DFT results

When the point defect $\mathrm{Cu_{Si}}$ in 4H-silicon carbide [P6$_3$mc, #186] (4H polytype, charge -1, spin 1, on the hexagonal site of Si, about C3v symmetry, nucleus: Si with 4 C at 1.82 to 1.90 Å, 3.04 Å from the atom with the most spin, mean of 3 alike) is calculated with r²SCAN on HSE06 geometries (remark: not fully relaxed), the net spin within the atom's Voronoi cell is 0.008 electrons. We ran r²SCAN+rVV10//rev-vdW-DF2 on the reaction (MeCp)* + O* → cyclo[C(CH2)CHCHCHCH]* + OH* on Rh(211) (remark: the same calculation in rev-vdW-DF2 missed its lab check; the slab's lower magnetic state isn't used) and found that its E$_{act}$ vs. separately adsorbed reactants is 1.02 eV. When the reaction N(CH3)2* + HCOOH* → HN(CH3)2* + HCOO* on W(110) is calculated with rev-vdW-DF2 (remark: not checked against measurements), the reaction energy at infinite separation of the adsorbed species is -0.36 eV. We ran ωB97M-V//ωB97X-D3(BJ) on gaseous ReH3 (name: rhenium trihydride) (remark: not checked against measurements; the ion may have a lower form) and found that its vertical electron detachment energy of the anion is 1.50 eV. When the reaction GeH4(g) → GeH3* + H* (dissociative adsorption) at the two atoms of one dimer (bare Si and bare Si) on clean Si(001)-(2×1) with a single substitutional Sb in the top layer, at the nearest equivalent site not directly bonded to the reaction site (surface supercell of 2.36 nm²) is calculated with RPBE//r²SCAN+rVV10 (remark: r2SCAN+rVV10 missed its lab check on barriers), the activation barrier from the adsorbed state is 0.35 eV, the transition-state energy relative to the separated reactants is 0.36 eV and the reverse reaction barrier is 2.21 eV. When V_O–H complex near the a-HfO$_2$/a-In$_2$O$_3$ interface (within non-crystalline In$_2$O$_3$, 0.6 Å from interface no. 1) is calculated with HSE06 (remark: one site in one model; the passivant doesn't stay bonded at the defect), the total spin magnetization in charge state +1 is 0.00 μB, the d(H–O), shortest bond of the H atom, q = +1 is 0.981 Å and the q$_{IAO}$(H), charge state +1 is 0.38 e. When the gas-phase oxidative addition NiCl2 + SiH4 → NiH(SiH3)Cl2 is calculated with PBE0-D3(BJ)//ωB97X-D3(BJ) (remark: the same calculation in ωB97M-V missed its lab check on transition metals' reaction enthalpies; spin-contaminated; a species has a lower, rearranged form; a species is a high-lying singlet, not what would really form), the enthalpy of reaction at 298 K is 152.3 kJ mol⁻¹. When Heusler LuNi2Sn [Fm-3m] is calculated with r²SCAN + Boltzmann transport with electron-phonon scattering (remark: this method missed its lab check), the phonon contribution to the electrical resistivity at 295 K is 48.5 uOhm cm and the electron mean free path λ at 295 K, from the ρλ product and the phonon-limited resistivity is 2.67 nm. We ran r²SCAN+rVV10//rev-vdW-DF2 on the elementary step CH$_2$NH$_2$* → CH$_2$NH* + H* at the Al/Co-terminated (110) surface of CoAl (remark: not checked against measurements; the slab's lower magnetic state isn't used) and found that its reaction energy at infinite separation of the adsorbed species is -0.98 eV. When MoCl5 adsorbed on a full inhibitor layer of bis(dimethylamino)dimethylsilane (bound by SiMe2(NMe2)2 → SiC6H17N2* + ½ H2; 1.2 per nm²), less one molecule per cell, on bare Pt(111) (1.67 nm² cell) is calculated with rev-vdW-DF2//r²SCAN+rVV10 (remark: not checked against measurements; its electronic state is in doubt), the molecular E$_{ads}$, negative for exothermic adsorption is -2.94 eV. When an ordered monolayer of the phosphonic acid C12H24F3O3P (R-PO(OH)2 → RPO3H* + ½ H2, R = 12,12,12-trifluorododecyl) on clean ruthenium (0001) surface (Γ = 3.17 molecules nm⁻², 1/cell) is calculated with rev-vdW-DF2, the tail gauche bond count is 0 per cell, the average number of molecule–surface bonds is 3 per molecule and the average length of the bonds between the molecule's oxygen and surface ruthenium is 2.29 Å. We ran ωB97M-V/SMD//B3LYP-D4 on the aqueous cleavage of the Si-N bond of Si(NHSiH3)3-NH2 (a cluster model of silicon nitride) by two HF (3 further explicit waters, etchant at 1 mol/L, its parts already together, associative path) (remark: this method missed its lab check; ωB97M-V's Si-N barriers are far below those from measured etch rates) and found that its free energy of activation ΔG$_{act}$ (25 °C, max. rise from reactants or any prior minimum) is 25.8 kJ mol⁻¹ and its lg(k/s⁻¹) per bond from Eyring theory at 25 °C and c(preassociated etchant) = 1 mol/L is 8.3. We ran LAK on r²SCAN geometries on an O atom (bonded to 2 In and 2 Zn; 3.97 Å from the defect) at an O vacancy holding one H (charge +1; as H on metal; the missing O was bonded to 3 In and 1 Zn; nearest metals In at 2.0 Å, In at 2.3 Å, In at 2.5 Å, Zn at 2.6 Å and Zn at 2.6 Å) in amorphous indium zinc oxide with an atomic In:Zn ratio of 1:1 (remark: such values missed their lab check; a learned potential made the glass) and found that its C_Q(¹⁷O) is 2.58 MHz. We ran ωB97M-V//ωB97X-D3(BJ) on gaseous SiEtF (name: ethylfluorosilicon) (remark: not checked against measurements) and found that its vertical ionization potential is 8.81 eV, its adiabatic IP is 8.52 eV, its EA_v is 0.19 eV and its vertical electron detachment energy of the anion is 0.45 eV. We ran rev-vdW-DF2 on the reaction Al(CH3CH(CH2)CH3)(hfac)* → Al(CH3CH(CH2)CH3)* + hfac* on Al-terminated θ-CuAl2(001) (hfac: hexafluoroacetylacetonate) (remark: this method missed its lab check; the barrier may be too low, as DFT didn't follow the whole path) and found that its activation energy (E$_a$) relative to the adsorbed reactant state is 1.31 eV. We ran r²SCAN-D4//ωB97X-D3(BJ) on the gas-phase ion-pair formation e⁻ + InMe2(nPr) → InMe2⁻ + nPr⁺ (rearranged) + e⁻ (remark: not checked against measurements) and found that its thermochemical threshold at 0 K is 8.31 eV.